According to HSE06, O_i in a supercell of m-HfO$_2$(010) between TiN(001) electrode slabs (in m-HfO$_2$, 4.1 Å from the electrode surface plane at interface 1, areal density 9.4×10¹³ cm⁻²) (remark: one site in one model; includes another atom's leaving its site; includes a wider rearrangement of the stack; only its sign was checked against measurements) has a ΔΦ$_B$,n (> 0 when the effective work function increases) of 0.71 eV.